alpha-cristobalite SiO2 (101) surface, single silanol coverage 4.9 /nm², reaction O-AlMe2* → O-Al(CH2)* + CH4 (hydrogen transfer between ligands; following O-H* + AlMe3 → O-AlMe2* + CH4; the grafted Al is bonded to one O and one OH of the surface), periodic surface cell, 1.63 nm² by r2SCAN+rVV10 (remark: other bonds change too) → zero-point vibrational energy (ZPVE) correction to the reaction energy for forming the separated products 0.01 eV
gas-phase dissociation BH(NHMe)2 → B(NHMe)2 + H by CCSD(T)//ωB97X-D3(BJ) (remark: not checked against measurements) → bond dissociation energy at 0 K 4.59 eV
gas-phase reaction WOBr2 → WOBr + Br by RPBE//PBE0-D3(BJ) (remark: not checked against measurements; a ground state's spin is unsure) → reaction enthalpy at 298 K 367.7 kJ/mol
GaP (P63mc), I1 stacking fault on (0001) by LDA on r2SCAN geometries (remark: not checked against measurements) → fault energy per unit area -26.7 mJ/m²
gaseous Ta(NtBu)(OH), name: (tert-butylimido)(hydroxo)tantalum by B2GP-PLYP-D3(BJ)//ωB97X-D3(BJ) → singlet–triplet electronic energy gap (E_T − E_S) 0.37 eV
antiparallel bilayer PtS2 with AbC AcB stacking, anion sites in capitals, lowest plane first, at a biaxial strain of -2% by rev-vdW-DF2 with spin-orbit coupling (remark: not checked against measurements) → ⟨φ⟩_top − ⟨φ⟩_bottom (layer averages of the electrostatic potential at the atoms) 95.0 mV
the gas-phase ion-pair formation e⁻ + GeHF2Cl → GeHFCl⁺ + F⁻ + e⁻ by B2GP-PLYP-D3(BJ)//ωB97X-D3(BJ) (remark: not checked against measurements) → reaction threshold energy from thermochemistry at 0 K 10.51 eV
ZrO2(-111) (monoclinic, hydroxylated, bridging OH at 4.5 nm⁻²), N atom (in C9H17N2O3Zr; bonded to 2 C and Zr, and to Zr of the surface; one of 2 alike) of the adsorbed product of the step O-Zr(C5H5)(NMe2)2* + O3 → O-Zr(NMe2)2(C5H5O3)* (earlier: ZrCp(NMe2)3 binds at O-H and loses NMe2 as HNMe2), adsorption density 0.75 nm⁻² by PBEsol ΔSCF on r2SCAN+rVV10 geometries (remark: its lab check passed, but had no case like this; the product may have lower forms) → N 1s binding energy (referenced to the vacuum level of the adsorbate-free surface, calibrated to one measured line) 402.74 eV
amorphous phase of InGaZnO4 (270 K/ps quench), O atom (bonded to 3 In; 2.87 Å from the defect) at an O vacancy (charge 0; the missing O was bonded to 1 In and 2 Zn; nearest metals Zn at 1.7 Å, Zn at 1.7 Å, In at 2.5 Å, Ga at 3.6 Å and Zn at 3.6 Å) by HSE06 on r2SCAN geometries (remark: such values missed their lab check; a learned potential made the glass) → ¹⁷O quadrupolar coupling constant C_Q 5.61 MHz
H-precovered Mo(110) (10.7 × 10¹⁴ H cm⁻²): H2* → 2 H*, cell cross-section 1.12 nm^2 by r2SCAN+rVV10//rev-vdW-DF2 (remark: not checked against measurements; it may split as it lands) → reaction energy with each species adsorbed separately -1.20 eV
CH3CH2C(ads) → CH3CHC(ads) + H(ads) on the Ru(10-15) surface by harmonic transition-state theory on optB88-vdW//rev-vdW-DF2 (remark: the same calculation in rev-vdW-DF2 missed its lab check on barriers) → base-10 logarithm of the forward reaction rate constant in s⁻¹ at 200 °C 9.1, base-10 logarithm of the forward reaction rate constant in s⁻¹ at 300 °C 9.7, base-10 logarithm of the forward reaction rate constant in s⁻¹ at 400 °C 10.1, lg(k_rev/s⁻¹) at 300 °C, site-normalised, unit coverages 5.9
Si, Al_Si–Cu_i, charge 0, atom: Al with 1 Cu at 2.37 Å and 4 Si at 2.37 to 2.48 Å, part of the defect by HSE06 ΔSCF on r2SCAN geometries (remark: such values missed their lab check, which had only other elements; one k-point can split like atoms by about 0.3 eV) → Al 2p core-level binding energy shift relative to substitutional Al on the Si site in charge state -1 0.64 eV
one Ru atom on free-standing pristine monolayer InSe, where it lands by r2SCAN+rVV10 (remark: the spin state depends on the k-mesh) → m_Hirshfeld(Ru) 2.67 μ_B, total spin magnetic moment 4 μ_B
H atom transfer from adsorbed COH to the Si-terminated C54-TiSi2(111) surface, leaving CO* by r2SCAN+rVV10//rev-vdW-DF2 (remark: not checked against measurements) → reaction energy with each species adsorbed separately -1.13 eV
CHCHCHCHC(ads) → CCHCHCHC(ads) + H(ads) on the Rh(111) surface by optB88-vdW//rev-vdW-DF2 (remark: not checked against measurements) → reaction energy with each species adsorbed separately -0.21 eV
Si2H6* dissociation to 2 SiH3* on Cu(111) by harmonic transition-state theory on rev-vdW-DF2 (remark: this method missed its lab check on barriers; it probably has a faster way to split) → lg(k_rev/s⁻¹) at 300 °C, site-normalised, unit coverages 9.7, log10 of the reaction probability per gas-surface collision at 300 °C 0.0
gaseous GaCl3(NHMe2), name: trichloro(dimethylamine)gallium by binary-encounter-Bethe (BEB) theory on Hartree-Fock orbitals with an ωB97M-V threshold (remark: not checked against measurements) → k_iz (Maxwellian, T_e = 2 eV) 2.8e-16 m³/s, k_iz (Maxwellian, T_e = 3 eV) 2.8e-15 m³/s, k_iz (Maxwellian, T_e = 5 eV) 2.2e-14 m³/s, k_iz (Maxwellian, T_e = 10 eV) 1.2e-13 m³/s
amorphous 3:1:1 indium-gallium-zinc oxide, O atom (bonded to 3 In and 1 Ga; 3.17 Å from the defect) at an O vacancy holding one H (charge +1; as H on metal; the missing O was bonded to 2 In and 1 Zn; nearest metals In at 1.8 Å, Zn at 1.9 Å, In at 2.1 Å, In at 3.3 Å and Zn at 3.4 Å) by HSE06 on r2SCAN geometries (remark: such values missed their lab check; a learned potential made the glass; includes a lasting rearrangement of the glass; the sign means little, as η is near 1) → ¹⁷O quadrupolar coupling constant C_Q 0.92 MHz
Cl atom elimination from WCl5(NH2) upon gas-phase electron capture to leave the WCl4(NH2)⁻ anion by r2SCAN-D4//ωB97X-D3(BJ) (remark: not checked against measurements) → reaction threshold energy from thermochemistry at 0 K -0.50 eV
CuAl2 (I4/mcm), free-standing 0.8 nm thick (100) film, 8 atomic layers, both faces Al-terminated and cut 1.09 Å above the next Al layer, with 3.5 F atoms/nm² adsorbed in an ordered layer on the top face by RPBE on rescaled r2SCAN geometries → density of states at the Fermi energy per conductor atom 0.329 states/(eV atom)
oxygen vacancy (V_O) close to the interface between amorphous HfO2 and amorphous SiO2, distance to interface 1 = 5.5 Å, in a-HfO2, Hf coordination number 3 by TASK (remark: one site in one model; a lower structure may be missing; the same calculation in HSE06 missed its lab check) → effective Hubbard correlation energy U of the defect at charge +1 0.87 eV
gaseous SiO(OH)⁻, singlet, anion of: hydroxooxosilicon by ωB97X-D3(BJ) → shortest centre–ligand Si–O bond distance 1.562 Å, longest Si–O distance from the central atom to a ligand 1.725 Å, oxygen–silicon–oxygen angle 108 °
w-GaN:B with B at 4.17% of cation sites, (0001) film, ε_xx = ε_yy = -1%, single SQS cell (Ga46B2N48) by LDA (remark: not checked against measurements) → stiffened longitudinal acoustic velocity along c 8.39 km s⁻¹
gas-phase ion-pair formation e⁻ + SeEtCl → SeCl⁻ + C2H5⁺ + e⁻ by CCSD(T)//ωB97X-D3(BJ) (remark: not checked against measurements) → reaction threshold energy from thermochemistry at 0 K 8.26 eV